Computed values

CSe2 (space group P42/mnm), at 4 GPa / r2SCAN+D3(BJ) / lowest ω_opt(Γ) (< 0 if imaginary): 60.28 cm^-1
RuRh2Al3 (space group P4/mmm) / PET-OMat-S (machine-learned potential) / lowest ω_opt(Γ) (< 0 if imaginary): 114.2 cm^-1
NaBiZr2O6 (space group No. 12) / MACE-MPA-0 (machine-learned potential) / lowest ω_opt(Γ) (< 0 if imaginary): -36.35 cm^-1
Li2UO4 (space group No. 139) / DFT (PBEsol) / lowest ω_opt(Γ) (< 0 if imaginary): -223.9 cm^-1 / one-third of the trace of the high-frequency dielectric tensor: 4.151 / n_avg (long-wavelength limit, mean over directions): 2.037 / ne − no: -0.293
Zn4SSe2Te (space group No. 121) / DFT (PBEsol) / lowest ω_opt(Γ) (< 0 if imaginary): 65.73 cm^-1
Ru3Ni (space group No. 123) / DFT (r2SCAN) / lowest ω_opt(Γ) (< 0 if imaginary): 142.7 cm^-1
In4P2BiSb (space group No. 25) / DFT (PBEsol) / lowest ω_opt(Γ) (< 0 if imaginary): 27.51 cm^-1
Sc4In3Se (space group No. 65) / PET-OMAD-S (machine-learned potential) / lowest ω_opt(Γ) (< 0 if imaginary): -55.68 cm^-1
PdNi2Al (space group No. 123) / PET-OMat-S (machine-learned potential) / lowest ω_opt(Γ) (< 0 if imaginary): 145.3 cm^-1
Ta2In2C (space group No. 166) / DFT (PBEsol) / lowest ω_opt(Γ) (< 0 if imaginary): 55.92 cm^-1
Sr2SnIrO6 (space group No. 12) / DFT (PBEsol) / lowest ω_opt(Γ) (< 0 if imaginary): 80.84 cm^-1
Fr4CaP2 (space group No. 166) / DFT (PBEsol) / lowest ω_opt(Γ) (< 0 if imaginary): 21.84 cm^-1
HfTe2 (space group P-3m1) / DFT (r2SCAN) / lowest ω_opt(Γ) (< 0 if imaginary): 88.88 cm^-1
KScTe2 (space group No. 166) / hybrid DFT (HSE06) / lowest ω_opt(Γ) (< 0 if imaginary): 92.00 cm^-1
Mn5Mo2 (space group No. 139) / DFT (PBEsol) (remark: doubtful) / lowest ω_opt(Γ) (< 0 if imaginary): 104.3 cm^-1
La3Ni2N3P2 (space group No. 139) / MACE-MPA-0 (machine-learned potential) / lowest ω_opt(Γ) (< 0 if imaginary): 19.29 cm^-1
HgBr2 (space group Cmc21), at 3 GPa / r2SCAN+D3(BJ) / lowest ω_opt(Γ) (< 0 if imaginary): 26.06 cm^-1
VNi5As (space group No. 123) / PET-OMat-S (machine-learned potential) / lowest ω_opt(Γ) (< 0 if imaginary): 145.5 cm^-1
alpha-UCdO4, (0001) plane strained biaxially by +1.5% / DFT (PBEsol) / lowest ω_opt(Γ) (< 0 if imaginary): 88.48 cm^-1 / one-third of the trace of the high-frequency dielectric tensor: 7.232 / n_avg (long-wavelength limit, mean over directions): 2.689 / ne − no: -0.244
NiRu4 (space group I4/mmm) / PET-OMat-S (machine-learned potential) / lowest ω_opt(Γ) (< 0 if imaginary): 101.8 cm^-1
LiZr4In (space group No. 65) / hybrid DFT (HSE06) / lowest ω_opt(Γ) (< 0 if imaginary): 83.07 cm^-1
Pt3Ni2Al (space group Cmmm) / DFT (r2SCAN) (remark: doubtful: the result may have an error that comes from the set-up or the analysis) / lowest ω_opt(Γ) (< 0 if imaginary): -397.3 cm^-1
CoPd5Si3 (space group No. 119) / PET-OMat-S (machine-learned potential) / lowest ω_opt(Γ) (< 0 if imaginary): 80.89 cm^-1
ZnPb3S3Se (space group No. 160) / SevenNet-l3i5 (machine-learned potential) / lowest ω_opt(Γ) (< 0 if imaginary): -27.86 cm^-1
HfTa2CrC3 (space group No. 160) / PET-OMat-S (machine-learned potential) / lowest ω_opt(Γ) (< 0 if imaginary): 78.96 cm^-1
C4H6N2S2Pb (space group No. 59) / rVV10 / lowest ω_opt(Γ) (< 0 if imaginary): 37.74 cm^-1
Sc2AsBi (space group No. 123) / DFT (PBEsol) / lowest ω_opt(Γ) (< 0 if imaginary): 67.73 cm^-1
LaMnP2 (space group No. 166) / PET-OMat-S (machine-learned potential) / lowest ω_opt(Γ) (< 0 if imaginary): 123.3 cm^-1
Ti2Mn2Ni2GaAl (space group No. 115) / DFT (PBEsol) / lowest ω_opt(Γ) (< 0 if imaginary): 158.0 cm^-1
Nb5Cu2 (space group No. 139) / MACE-MPA-0 (machine-learned potential) / lowest ω_opt(Γ) (< 0 if imaginary): 66.95 cm^-1
Pb4Sn3Te7 (space group R3m) / SevenNet-0 (machine-learned potential) / lowest ω_opt(Γ) (< 0 if imaginary): 21.53 cm^-1
Mn5Si2Al (space group No. 139) / DFT (PBEsol) / lowest ω_opt(Γ) (< 0 if imaginary): 179.8 cm^-1